HSE06 predicts that Tl<sub>2</sub>LiAgBr<sub>2</sub>Cl<sub>2</sub> (#25) (keeping the Cs<sub>2</sub>LiAgBr<sub>2</sub>Cl<sub>2</sub> lattice) has an optical absorption threshold at 10 per micron of 4.086 eV, a reflectance at 589 nm of 11.87 %, an optical constant n at 589 nm of 2.051, an extinction coefficient k at 589 nm of 0.000, an optical constant n at 193 nm of 2.341 and an extinction coefficient k at 193 nm of 1.507.
r2SCAN predicts that LaYO<sub>3</sub> (#221) has an optical absorption threshold at 10 per micron of 3.147 eV, a reflectance at 589 nm of 16.80 %, an optical constant n at 589 nm of 2.389, an extinction coefficient k at 589 nm of 0.000, an optical constant n at 193 nm of 1.573 and an extinction coefficient k at 193 nm of 1.359.
evGW@r2SCAN predicts that CCl<sub>4</sub> (#121) has an optical absorption threshold at 10 per micron of 10.72 eV, a reflectance at 589 nm of 4.794 %, an optical constant n at 589 nm of 1.561, an extinction coefficient k at 589 nm of 0.000, an optical constant n at 193 nm of 1.649 and an extinction coefficient k at 193 nm of 0.000.
PBEsol predicts that Na<sub>3</sub>CrH<sub>6</sub> (#12) has an optical absorption threshold at 10 per micron of 3.315 eV, a reflectance at 589 nm of 12.51 %, an optical constant n at 589 nm of 2.095, an extinction coefficient k at 589 nm of 0.000, an optical constant n at 193 nm of 1.695 and an extinction coefficient k at 193 nm of 1.399.
evGW0@PBEsol predicts that Pb3CdSe4 (Amm2) (at 1 GPa) has an optical absorption threshold at 10 per micron of 1.791 eV, a reflectance at 589 nm of 47.95 %, an optical constant n at 589 nm of 5.087, an optical constant n at 193 nm of 1.068 and an extinction coefficient k at 193 nm of 1.892.
r2SCAN gives Ba<sub>4</sub>GaTaO<sub>8</sub> (#65) an optical absorption threshold at 10 per micron of 4.656 eV, a reflectance at 589 nm of 12.96 %, an optical constant n at 589 nm of 2.125, an extinction coefficient k at 589 nm of 0.000, an optical constant n at 193 nm of 2.300 and an extinction coefficient k at 193 nm of 1.232.
EV93 predicts that ordered In<sub>0.5</sub>Al<sub>0.5</sub>Cl<sub>3</sub> (#5) (+1.5% [100] uniaxial strain, lateral dimensions fixed) has an optical absorption threshold at 10 per micron of 4.619 eV, a reflectance at 589 nm of 8.961 %, an optical constant n at 589 nm of 1.855, an extinction coefficient k at 589 nm of 0.000, an optical constant n at 193 nm of 2.303 and an extinction coefficient k at 193 nm of 0.325.
TASK gives K<sub>6</sub>OSe<sub>2</sub> (#164) an optical absorption threshold at 10 per micron of 5.447 eV, a reflectance at 589 nm of 6.347 %, an optical constant n at 589 nm of 1.673, an extinction coefficient k at 589 nm of 0.000, an optical constant n at 193 nm of 2.333 and an extinction coefficient k at 193 nm of 0.343.
HSE06+D3 predicts that H<sub>8</sub>TiN<sub>2</sub>F<sub>6</sub> (#164) (at 2 GPa) has an optical absorption threshold at 10 per micron of 7.334 eV, a reflectance at 589 nm of 4.151 %, an optical constant n at 589 nm of 1.512, an extinction coefficient k at 589 nm of 0.000, an optical constant n at 193 nm of 1.720 and an extinction coefficient k at 193 nm of 0.000.
revTPSS gives KAlSe<sub>2</sub> (#140) (ε<sub>biax</sub> = +2.4% in the (001) plane, all other strains zero) an optical absorption threshold at 10 per micron of 3.994 eV, a reflectance at 589 nm of 16.68 %, an optical constant n at 589 nm of 2.381, an extinction coefficient k at 589 nm of 0.000, an optical constant n at 193 nm of 2.013 and an extinction coefficient k at 193 nm of 2.019.
HSE06 gives MnTiCl<sub>6</sub> (#148) an optical absorption threshold at 10 per micron of 3.018 eV, a reflectance at 589 nm of 14.58 %, an optical constant n at 589 nm of 2.235, an extinction coefficient k at 589 nm of 0.000, an optical constant n at 193 nm of 1.800 and an extinction coefficient k at 193 nm of 0.745.
r2SCAN gives Ca<sub>3</sub>NiMnO<sub>6</sub> (#167) (-3.6% equibiaxial strain in (11-20)) (remark: not the ground state) an optical absorption threshold at 10 per micron of 3.219 eV, an extinction coefficient k at 589 nm of 0.007, an optical constant n at 193 nm of 1.977 and an extinction coefficient k at 193 nm of 0.791.
PBE0 predicts that CaMgGe (P-62m) (+0.8% uniaxial strain along [0001]) (remark: doubtful: the run may have ended in a false, metastable or unconverged electronic or spin state) has an optical absorption threshold at 10 per micron of 1.757 eV, a reflectance at 589 nm of 59.16 %, an optical constant n at 589 nm of 5.893, an extinction coefficient k at 589 nm of 3.194, an optical constant n at 193 nm of 0.992 and an extinction coefficient k at 193 nm of 1.942.
EV93 predicts that orthorhombic perovskite CdTiO<sub>3</sub> (#62) (+0.8% uniaxial deformation along [001]) has an optical absorption threshold at 10 per micron of 2.720 eV, a reflectance at 589 nm of 24.07 %, an optical constant n at 589 nm of 2.927, an extinction coefficient k at 589 nm of 0.000, an optical constant n at 193 nm of 1.869 and an extinction coefficient k at 193 nm of 1.299.
PBEsol predicts that Ga<sub>7</sub>N<sub>2</sub>P<sub>5</sub> (#119) has an optical absorption threshold at 10 per micron of 1.972 eV, a reflectance at 589 nm of 33.18 %, an optical constant n at 589 nm of 3.619, an extinction coefficient k at 589 nm of 0.574, an optical constant n at 193 nm of 1.621 and an extinction coefficient k at 193 nm of 2.709.
r2SCANh gives Ba2CaB6O12 (R-3) an optical absorption threshold at 10 per micron of 7.961 eV, a reflectance at 589 nm of 6.115 %, an optical constant n at 589 nm of 1.657, an extinction coefficient k at 589 nm of 0.000, an optical constant n at 193 nm of 1.865 and an extinction coefficient k at 193 nm of 0.000.
When CaTiO3 (Pnma) is measured, the refractive index is 2.35 (average index). PBEsol gives CaTiO3 (P4/mbm) an optical absorption threshold at 10 per micron of 2.671 eV, a reflectance at 589 nm of 23.36 %, an optical constant n at 589 nm of 2.871, an extinction coefficient k at 589 nm of 0.005, an optical constant n at 193 nm of 2.155 and an extinction coefficient k at 193 nm of 0.987.
r2SCAN0 gives Bi2VAsO8 (I-4) an optical absorption threshold at 10 per micron of 4.720 eV, a reflectance at 589 nm of 14.59 %, an optical constant n at 589 nm of 2.236, an extinction coefficient k at 589 nm of 0.000, an optical constant n at 193 nm of 2.788 and an extinction coefficient k at 193 nm of 0.936.
HSE06 predicts that SrPbZn2O2S2 (P3m1) (-1.2% uniaxial strain along [11-20]) has an optical absorption threshold at 10 per micron of 4.018 eV, a reflectance at 589 nm of 17.08 %, an optical constant n at 589 nm of 2.409, an extinction coefficient k at 589 nm of 0.000, an optical constant n at 193 nm of 2.371 and an extinction coefficient k at 193 nm of 1.484.
r2SCAN gives Na<sub>2</sub>AlH<sub>5</sub> (#123) (+2.4% equibiaxial strain in (110)) an optical absorption threshold at 10 per micron of 5.271 eV, a reflectance at 589 nm of 7.558 %, an optical constant n at 589 nm of 1.758, an extinction coefficient k at 589 nm of 0.000, an optical constant n at 193 nm of 2.571 and an extinction coefficient k at 193 nm of 0.751.
HSE06 gives Ba<sub>3</sub>V<sub>2</sub>O<sub>8</sub> (#166) (+1% [1-100] uniaxial strain, lateral dimensions fixed) an optical absorption threshold at 10 per micron of 5.507 eV, a reflectance at 589 nm of 10.90 %, an optical constant n at 589 nm of 1.986, an extinction coefficient k at 589 nm of 0.000, an optical constant n at 193 nm of 2.113 and an extinction coefficient k at 193 nm of 0.487.
rev-vdW-DF2 predicts that ZrSe<sub>3</sub> (#11) has an optical absorption threshold at 10 per micron of 1.262 eV, a reflectance at 589 nm of 35.91 %, an optical constant n at 589 nm of 3.603, an extinction coefficient k at 589 nm of 1.140, an optical constant n at 193 nm of 1.203 and an extinction coefficient k at 193 nm of 2.139.
r2SCAN gives cubic perovskite PbSnO<sub>3</sub> an optical absorption threshold at 10 per micron of 3.951 eV, a reflectance at 589 nm of 17.59 %, an optical constant n at 589 nm of 2.445, an extinction coefficient k at 589 nm of 0.000, an optical constant n at 193 nm of 2.166 and an extinction coefficient k at 193 nm of 1.843.
GW (G0W0 from r2SCAN) predicts that cubic PbHfO3 (Pm-3m) has an optical absorption threshold at 10 per micron of 3.923 eV, a reflectance at 589 nm of 18.29 %, an optical constant n at 589 nm of 2.494, an extinction coefficient k at 589 nm of 0.000, an optical constant n at 193 nm of 2.694 and an extinction coefficient k at 193 nm of 1.538.